Simulation summary

When Ba2 S3 Zn1 (Pnma) is calculated with r²SCAN, the net spin moment is 0.00 μ_B/atom.

When wurtzite-stannite Cu₂ZnSiSe₄ is calculated with r2SCAN+rVV10, the net spin moment is 0.00 μ_B/atom.

When Pt1 S1 (P4₂/mmc) is calculated with r2SCANh, the net spin moment is 0.00 μ_B/atom.

When Al2 Ca1 Ni3 (P6/mmm) is calculated with r²SCAN, the net spin moment is 0.00 μ_B/atom.

We ran r²SCAN on Cd1 Mn1 Pd2 (I4/mmm) and found that its net spin moment is 0.00 μ_B/atom.

When Ba2 Rh12 Sb7 (P6̄) is calculated with r²SCAN, the net spin moment is 0.00 μ_B/atom.

We ran r2SCAN+rVV10 on Cu2GeSe2S (Cc) and found that its net spin moment is 0.00 μ_B/atom.

We ran r²SCAN on ErCuSi (P63/mmc) (remark: 4f moments left out) and found that its net spin moment is 0.00 μ_B/atom.

When Cd1 Cu2 Sm2 (P4/mbm) is calculated with r2SCAN+rVV10 (remark: 4f moments left out), the net spin moment is 0.00 μ_B/atom.

We ran r²SCAN on N8 Y3 Zr5 (R3̄m) and found that its net spin moment is 0.00 μ_B/atom.

When Na2NiF4 (Pbam) is calculated with HSE (remark: the magnetic order is undecided), the net spin moment is 0.00 μ_B/atom.

We ran r²SCAN on Pt4 Si4 Sr1 (I422) and found that its net spin moment is 0.00 μ_B/atom.

We ran r²SCAN on W2O4(PO4) (P212121) and found that its net spin moment is 0.00 μ_B/atom.

When Rh4 Ru1 (I4/m) is calculated with r²SCAN, the net spin moment is 0.00 μ_B/atom.

We ran r²SCAN on Ba1 O1 S1 Zn1 (P6₃mc) and found that its net spin moment is 0.00 μ_B/atom.

We ran r²SCAN on Zn1 Zr2 (I4/mmm) and found that its net spin moment is 0.00 μ_B/atom.

We ran r²SCAN on Br24 Cl12 Cs12 Ga1 Pb11 (P1) (remark: the magnetic order is undecided) and found that its net spin moment is 0.02 μ_B/atom.

We ran r2SCAN+rVV10 on As16 Cd4 In8 Mn1 Sn3 (I4̄m2) and found that its net spin moment is 0.00 μ_B/atom.

When wurtzite-derived Zn₂SbN₃ (Cmc2₁) is calculated with r2SCAN+rVV10, the net spin moment is 0.00 μ_B/atom.

When ordered MgSe₀.₅S₀.₅ (I4̄2d) is calculated with r2SCAN+rVV10, the net spin moment is 0.00 μ_B/atom.

We ran r2SCAN+U on Cr2 Mn1 Na2 O6 (Cmcm) (remark: the magnetic order is undecided) and found that its net spin moment is 0.00 μ_B/atom.

When BaB2Se6 (C2/m) is calculated with r²SCAN, the net spin moment is 0.00 μ_B/atom.

We ran r²SCAN on Ho1 Ir1 O6 Sr2 (C2/m) (remark: 4f moments left out) and found that its net spin moment is 0.20 μ_B/atom.

We ran r²SCAN on ScZrSn (P4/nmm) and found that its net spin moment is 0.00 μ_B/atom.

We ran r2SCAN+rVV10 on As4 Hf3 (I4̄3d) and found that its net spin moment is 0.00 μ_B/atom.

We ran r2SCAN+U on Mg1 O10 V4 (P1̄) (remark: the magnetic order is undecided) and found that its net spin moment is 0.13 μ_B/atom.

When Ge1 Ni2 Sr1 (P6₃/mmc) is calculated with r2SCAN+rVV10, the net spin moment is 0.00 μ_B/atom.

We ran r2SCAN+U on TlFeO3 (Pnma) and found that its net spin moment is 0.00 μ_B/atom.

We ran r2SCAN+rVV10 on As1 Bi3 Te3 (P2₁/m) and found that its net spin moment is 0.00 μ_B/atom.

When Ho5 Pb1 Te5 (C2/m) is calculated with r2SCAN+rVV10 (remark: 4f moments left out), the net spin moment is 0.00 μ_B/atom.

When Cu1 O6 V2 (P1̄) is calculated with r²SCAN (remark: the magnetic order is undecided), the net spin moment is 0.11 μ_B/atom.

When In2 Ir1 Sm1 (Cmcm) is calculated with r²SCAN (remark: 4f moments left out), the net spin moment is 0.00 μ_B/atom.